formula, space group, system, theory, remark, result
tetragonal Rb₂TiCl₄Br₂, #139, "(100) facet, 10.7 Å thick film", LDA, doubtful: it includes the strain energy of another functional's geometry, surface energy per unit area 0.2 J/m^2
B2 TiCo, #221, "silver-for-titanium substitution, with 25% silver", PBEsol+DMFT, -, largest long-lived d-shell local moment in the paramagnetic state 0.235 μB; max. d-shell μ_inst 1.623 μB
KNaRu2O6, C2/c, "(001) surface, 13.7 Å film", LDA, not the ground state, total magnetic moment per atom 0.1 μB/atom
tetragonal Ta₃Nb₄, #139, "(110) facet, 4.6 Å thick film", HSE06, -, calculated band gap 0.0 eV